DFT results

ZnCu<sub>7</sub> (Fm-3m, #225); MACE-MPA-0 (machine-learned potential) (remark: without LO-TO splitting); highest zone-center phonon 231 cm⁻¹